Compound  Symmetry  System  Method  Remark  Result
thortveitite-type scandium digermanate  -  substitutional chromium on the germanium site, 1-in-6 replacement  optB88-vdW  -  total spin magnetic moment of the cell 2 μ_B; maximum atom-resolved spin moment 1.736 μ_B
monoclinic Al1 Cu4 Ga3 O8  #10  neutral gallium vacancy (site 1 of 3), 32 atoms per supercell  r2SCAN+D3(BJ)  -  total spin magnetic moment of the cell 3 μ_B; maximum atom-resolved spin moment 0.230 μ_B
trigonal Ga3 Ge2 O14 Sr3 Ta1  #150  neutral strontium vacancy, 46 atoms per supercell  DFT (r2SCAN)  -  total spin magnetic moment of the cell 2 μ_B; maximum atom-resolved spin moment 0.442 μ_B
3R-LaCuO2  -  substitutional molybdenum on the copper site, 1-in-8 replacement  DFT (r2SCAN)  -  total spin magnetic moment of the cell 5 μ_B
tetragonal lithium hexafluoroplatinate(IV)  #136  neutral hydrogen at an interstitial site, 36 atoms per supercell  DFT (r2SCAN)  -  total spin magnetic moment of the cell 1 μ_B; maximum atom-resolved spin moment 0.311 μ_B
cubic Al3 Np1  #221  substitutional zirconium on the neptunium site, 1-in-8 replacement  DFT (LDA)  -  total spin magnetic moment of the cell 4.919 μ_B; maximum atom-resolved spin moment 3.406 μ_B
cubic Be1 Se4 Zn3  #215  substitutional gallium on the zinc site, 1-in-12 replacement  DFT (r2SCAN)  -  total spin magnetic moment of the cell 0.926 μ_B; maximum atom-resolved spin moment 0.246 μ_B
beta-arsenic(III) telluride  -  substitutional chromium on the tellurium site (3-fold site), 1-in-21 replacement  DFT (PBEsol)  doubtful: the moment doesn't fit the electron count, so bands are partly filled on this k-mesh  total spin magnetic moment of the cell 3.302 μ_B; maximum atom-resolved spin moment 3.720 μ_B
HfSnGe2O8  Cmmm  N substituting for O (next to 2 Ge and 1 Hf), 1 in 32  DFT (PBEsol)  -  total spin magnetic moment of the cell 1 μ_B; maximum atom-resolved spin moment 0.677 μ_B
trigonal Hf2 S3 Se5 Sn2  #156  neutral hafnium vacancy (next to 6 Se), 36 atoms per supercell  revTPSS  doubtful: the moment doesn't fit the electron count, so bands are partly filled on this k-mesh  total spin magnetic moment of the cell 1.892 μ_B; maximum atom-resolved spin moment 0.198 μ_B
wolframite-type magnesium tungsten oxide  -  substitutional yttrium on the magnesium site, 1-in-4 replacement  DFT (PBEsol)  -  total spin magnetic moment of the cell 1 μ_B
chalcopyrite silver aluminium telluride  -  substitutional cobalt on the aluminum site, 1-in-8 replacement  DFT (r2SCAN)  -  total spin magnetic moment of the cell 2 μ_B; maximum atom-resolved spin moment 2.176 μ_B
monoclinic Cr1 F5 K2 O1  #15  neutral helium at an interstitial site, 36 atoms per supercell  r2SCAN+rVV10  -  total spin magnetic moment of the cell 4 μ_B; maximum atom-resolved spin moment 0.940 μ_B
tetragonal Cu2 O4 Zn1  #141  substitutional cadmium on the zinc site, 1-in-4 replacement  DFT (r2SCAN)  not the ground state  total spin magnetic moment of the cell 16 μ_B; maximum atom-resolved spin moment 1.029 μ_B
beta-Al2TiO5  Cmcm  Zn substituting for Al, 1 in 12  DFT (PBEsol)  -  total spin magnetic moment of the cell 1 μ_B; maximum atom-resolved spin moment 0.208 μ_B
monoclinic Al3 Ga1 In4 N8  #6  neutral indium vacancy (site 4 of 4), 32 atoms per supercell  TASK  -  total spin magnetic moment of the cell 3 μ_B; maximum atom-resolved spin moment 0.566 μ_B
rhombohedral indium gallium zinc oxide  #160  substitutional rhodium on the gallium site, 1-in-4 replacement  DFT (r2SCAN)  -  total spin magnetic moment of the cell 2 μ_B; maximum atom-resolved spin moment 1.261 μ_B
tetragonal Fe1 Mo4 Ta5  #123  neutral antisite tantalum on the iron sublattice, 40 atoms per supercell  DFT (PBEsol)  doubtful  total spin magnetic moment of the cell 0.809 μ_B
tetragonal Hg1 O2 Rb2  #139  substitutional lithium on the mercury site, 1-in-9 replacement  DFT (r2SCAN)  -  total spin magnetic moment of the cell 1 μ_B; maximum atom-resolved spin moment 0.396 μ_B
monoclinic Cd1 K2 O4 Pb1  #10  neutral potassium vacancy (site 2 of 2), 32 atoms per supercell  DFT (r2SCAN)  -  total spin magnetic moment of the cell 1 μ_B; maximum atom-resolved spin moment 0.127 μ_B
tetragonal Fe1 Ni1 Pt2  #123  substitutional indium on the nickel site, 1-in-8 replacement  AM05  doubtful  total spin magnetic moment of the cell 36.66 μ_B
orthorhombic Cu2 Hg1 S4 Si1  #31  substitutional titanium on the mercury site, 1-in-4 replacement  DFT (r2SCAN)  -  total spin magnetic moment of the cell 1.997 μ_B; maximum atom-resolved spin moment 1.505 μ_B
monoclinic YDS  #11  substitutional titanium on the yttrium site, 1-in-8 replacement  r2SCAN+D3(BJ)-ATM  -  total spin magnetic moment of the cell 1 μ_B; maximum atom-resolved spin moment 0.782 μ_B
triclinic Cr2 Mn1 Se4  #2  neutral antisite chromium on the manganese sublattice, 28 atoms per supercell  DFT (r2SCAN)  -  total spin magnetic moment of the cell 1 μ_B; maximum atom-resolved spin moment 4.177 μ_B